glassy SrTiO3, reaction Ti-O + H2 → Ti-H + H-O of one molecule with one Ti-O bond, at one 1.79 Å bond picked for a low transition state, with the attacked Ti bonded to 5 O, and the leaving O to 1 Ti and 3 Sr at angles of 108°, 119° and 131° to the bond | transition-state theory on r2SCAN+rVV10 (remark: not checked against measurements; a learned potential made the glass; other bonds change too; may be several orders of magnitude too high; the search is unsure in glasses with a metal; reducing the cations instead may be far more favourable; the attacked bond doesn't fully break; no tunnelling or back reaction) | log₁₀ k_eff (effective rate per bond in s⁻¹, equilibrium with 1 bar gas, 25 °C) -7.5